Computed values

RuBi2 (Pnnm) was studied in rev-vdW-DF2, where its θ_D^el equals 245.0 K.

MgAl (P4/mmm, no. 123) was studied in GGA-PBEsol, where its θ_D^el equals 476.8 K.

GaN (gallium nitride) was studied in revPBE+D3(BJ), where its θ_D^el equals 608.2 K. In experiments on it, the Debye temperature is 600 K (wurtzite).

chalcopyrite lithium gallium telluride (I-42d, no. 122) was studied in PBE+D3, where its θ_D^el equals 197.6 K.

rock-salt indium nitride was studied in PET-MAD-S 1.6 (machine-learned potential), where its θ_D^el equals 502.4 K. When InN (P63mc) is measured, the Debye temperature is 660 K (298 K).

Within PET-MAD-S 1.6+D3(BJ) (machine-learned potential), In2GaAlSb4 (Cm) is found to have a θ_D^el of 220.9 K.

Within PET-OMat-S (machine-learned potential), In4Al2As3Sb3 (Cm, no. 8) is found to have a θ_D^el of 225.1 K.

Within Vashishta (force field), α-cristobalite SiO2 (P41212) is found to have a θ_D^el of 438.8 K. Measurements on it find a Debye temperature of 475 K (α-cristobalite, calorimetric, low-temperature limit, approximate).

SiC (silicon carbide) (P3m1, no. 156) was studied in GGA-PBE, where its θ_D^el equals 1145 K. Measurements on SiC (3C, F-43m) find a Debye temperature of 1200 K (quoted as acoustic-phonon Debye temperature, approximate).

Within GGA-PBE, CuPt-ordered GaP0.5As0.5 is found to have a θ_D^el of 369.7 K.

ZrTaC2 (P4/mmm, no. 123) was studied in r²SCAN, where its θ_D^el equals 643.7 K.

Within GGA-PBE, Se (P3121) (remark: doubtful: it relaxed to a cell whose proportions differ from the given one's by over 8%) is found to have a θ_D^el of 128.1 K. As measured, it has a Debye temperature of 151.7 K (0 to 4.5 K, calorimetric).

Within DFT-LDA, CuPt-ordered In0.5Ga0.5As (remark: doubtful) is found to have a θ_D^el of 279.0 K.

CsTlI2 (P-3m1) was studied in GGA-PBEsol, where its θ_D^el equals 89.84 K.

Within GGA-PBEsol, ThHf2O6 (C2/m) is found to have a θ_D^el of 361.8 K.

Within GGA-PBE, In4PSb3 (Pmm2) is found to have a θ_D^el of 205.8 K.

Within GGA-PBEsol, GaSc4N5 (I4/m) is found to have a θ_D^el of 801.1 K.

Within r²SCAN, ZrVC2 (P4/mmm, no. 123) is found to have a θ_D^el of 799.5 K.

Within GGA-PBEsol, C (carbon) (R-3, no. 148) is found to have a θ_D^el of 2157 K. In the lab, C (diamond, Fd-3m) shows a Debye temperature of 1860 K (approximate).

In2AlPSb2 (I-4m2) was studied in DFT-LDA, where its θ_D^el equals 257.7 K.

ordered AlP0.75As0.25 (Pm, no. 6) was studied in GFN1-xTB (tight binding), where its θ_D^el equals 434.1 K.

ordered CsPbCl1.5Br1.5 (Pmmm, no. 47) was studied in PET-MAD-S 1.6 (machine-learned potential), where its θ_D^el equals 142.7 K.

VNbC2 (P4/mmm, no. 123) was studied in GGA-PBEsol, where its θ_D^el equals 852.6 K.

Within GGA-PBEsol, Y2AlN3 (Immm) is found to have a θ_D^el of 614.9 K.

TiInN2 (P4/mmm, no. 123) (using the HfTiN2 cell parameters) was studied in DFT-LDA, where its θ_D^el equals 642.7 K.

Within SevenNet-l3i5 (machine-learned potential), WSeO6 (P4mm, no. 99) is found to have a θ_D^el of 427.1 K.

Cd4STe3 (Pmm2) was studied in r²SCAN, where its θ_D^el equals 172.2 K.

fcc Fe (Fm-3m) was studied in GGA-PBE (remark: not the ground state), where its θ_D^el equals 602.6 K. In experiments on Fe (phase not stated), the Debye temperature is 453 K (32 to 95 K, calorimetric, fit over the temperature range).

LiFeHfO4 (I-4m2, no. 119) was studied in SevenNet-0 (machine-learned potential), where its θ_D^el equals 440.6 K.

Within Tersoff (force field), Ge5Si9 (Cm) is found to have a θ_D^el of 476.3 K.

ordered In0.75Ga0.25N (Pm, no. 6) was studied in GFN1-xTB (tight binding), where its θ_D^el equals 309.3 K.

Within DFT-LDA, ordered Ga0.5Al0.5Sb (P-4m2, no. 115) is found to have a θ_D^el of 272.5 K.